First-principles data

With r²SCAN+rVV10, we obtain for Mg5OS4 in P3m1 a modulus of rigidity (G) of 42 GPa and an elastic modulus (E) of 108 GPa.

With DFT-r2SCAN, we obtain for BeAg2GeTe4 in I-4 a modulus of rigidity (G) of 19 GPa and an elastic modulus (E) of 51 GPa.

With DFT-r2SCAN, we obtain for ReWVTa in F-43m a modulus of rigidity (G) of 118 GPa and an elastic modulus (E) of 309 GPa.

Calculations on Mo3Nb2Ge3 in I4/m with DFT-r2SCAN yield a modulus of rigidity (G) of 106 GPa and an elastic modulus (E) of 272 GPa.

Calculations on TcReW2 in Fm-3m with DFT-PBEsol yield a modulus of rigidity (G) of 130 GPa and an elastic modulus (E) of 346 GPa.

With r²SCAN+rVV10, we obtain for Ru2GaAl in Fm-3m a modulus of rigidity (G) of 115 GPa and an elastic modulus (E) of 296 GPa.

With r²SCAN+U, we obtain for CuGdLaO4 in Pbcm a modulus of rigidity (G) of 62 GPa and an elastic modulus (E) of 161 GPa.

Calculations on Ta3Zr8SbO26 in Pnc2 with DFT-r2SCAN yield a modulus of rigidity (G) of 98 GPa and an elastic modulus (E) of 256 GPa.

Calculations on Li9O4 in P-31m with DFT-r2SCAN yield a modulus of rigidity (G) of 64 GPa and an elastic modulus (E) of 149 GPa.

With DFT-r2SCAN, we obtain for Lu4ScRu3 in P4/mmm a modulus of rigidity (G) of 44 GPa and an elastic modulus (E) of 113 GPa.

With r²SCAN+rVV10, we obtain for Li3P in Fm-3m a modulus of rigidity (G) of 41 GPa and an elastic modulus (E) of 96 GPa.

Calculations on CuDyO3 in Pnma with r²SCAN+U yield a modulus of rigidity (G) of 86 GPa and an elastic modulus (E) of 225 GPa.

Calculations on ZnCaSbBr in P-3m1 with DFT-r2SCAN yield a modulus of rigidity (G) of 11 GPa and an elastic modulus (E) of 28 GPa.

Calculations on Pb3TlCa4 in P4/mmm with DFT-r2SCAN yield a modulus of rigidity (G) of 16 GPa and an elastic modulus (E) of 41 GPa.

With DFT-r2SCAN, we obtain for Ni2BeSi3 in P-4m2 a modulus of rigidity (G) of 62.3 GPa and an elastic modulus (E) of 166 GPa.

With DFT-r2SCAN, we obtain for BeLi6O4 in P63mc a modulus of rigidity (G) of 66 GPa and an elastic modulus (E) of 161 GPa.

With r²SCAN+U, we obtain for Ba2CuWO6 in I4/mmm a modulus of rigidity (G) of 64 GPa and an elastic modulus (E) of 166 GPa.

Calculations on MoAlO3 in R3m with r²SCAN+U yield a modulus of rigidity (G) of 88 GPa and an elastic modulus (E) of 232 GPa.

With DFT-r2SCAN, we obtain for La8BiSe7 in Fm-3m a modulus of rigidity (G) of 35 GPa and an elastic modulus (E) of 91 GPa.

Calculations on Tc2Yb in P63/mmc with DFT-PBEsol yield a modulus of rigidity (G) of 37 GPa and an elastic modulus (E) of 104 GPa.

With DFT-r2SCAN, we obtain for LiCa2MgN2 in R3m a modulus of rigidity (G) of 21 GPa and an elastic modulus (E) of 55 GPa.

Calculations on VB in I41/amd with DFT-r2SCAN yield a modulus of rigidity (G) of 245 GPa and an elastic modulus (E) of 573 GPa.

With DFT-r2SCAN, we obtain for WPt3 in P63/mmc a modulus of rigidity (G) of 111 GPa and an elastic modulus (E) of 297 GPa.

With r²SCAN+rVV10, we obtain for Y3Te5 in Pmmm a modulus of rigidity (G) of 29 GPa and an elastic modulus (E) of 73 GPa.

Calculations on Ca2Co11O22 in P1 with r²SCAN+U yield a modulus of rigidity (G) of 45 GPa and an elastic modulus (E) of 107 GPa.

With r²SCAN+U, we obtain for V2TiO6 in P42/mnm a modulus of rigidity (G) of 125 GPa and an elastic modulus (E) of 322 GPa.

Calculations on ZnCN2 in R-3m with r²SCAN+rVV10 yield a modulus of rigidity (G) of 31 GPa and an elastic modulus (E) of 87 GPa.

With DFT-r2SCAN, we obtain for Al4CuO8H3 in P-6m2 a modulus of rigidity (G) of 83 GPa and an elastic modulus (E) of 218 GPa.

With r²SCAN+U, we obtain for Mg7NiO8 in R-3m a modulus of rigidity (G) of 132 GPa and an elastic modulus (E) of 315 GPa.

With DFT-r2SCAN, we obtain for TiHf2Sc2MgN6 in C2/m a modulus of rigidity (G) of 177 GPa and an elastic modulus (E) of 423 GPa.

Calculations on GaInGeAs2 in Imm2 with r²SCAN+rVV10 yield a modulus of rigidity (G) of 39 GPa and an elastic modulus (E) of 98 GPa.

Calculations on FeSbO4 in Cmmm with r²SCAN+U yield a modulus of rigidity (G) of 103 GPa and an elastic modulus (E) of 265 GPa.